RPBE//r2SCAN+rVV10 predicts that the reaction SiHCl3(g) → SiCl3* + H* (dissociative adsorption; SiCl3 goes to the C atom and H to the Si atom) at an atom of a step's edge and the lower terrace's nearest (bare C and bare Si) on otherwise H-terminated 4H-SiC(0001) with bilayer steps (periodic surface cell, 2.62 nm²) (remark: not checked against measurements) has a precursor-state adsorption energy before reaction (negative = bound) of 0.21 eV and a product energy referenced to the separated reactants of -1.33 eV.